First-principles data

Crystal	Space group	Case	Method	Remark	Result
C26H10F2N4S2	No. 2	at 3 GPa	rVV10	doubtful: the cell isn't fully relaxed	theoretical lowest direct bandgap 0.444 eV
AlFeOsTi	No. 216	biaxially strained by +3.6% in the (001) plane	LDA	-	orbital moment m_orb of the most strongly magnetic element 0.053 μB; elastic strain energy 35.51 meV/atom; mean biaxial stress (tension positive) 12.15 GPa
ordered BeAg2Si0.5Ge0.5S4	No. 38	-	LAK	doubtful: it includes the strain energy of another functional's geometry	ΔEf -0.60 eV atom⁻¹
ordered Sc0.4In0.4Al0.2N	No. 160	-	PBEsol	-	me* 0.40 m0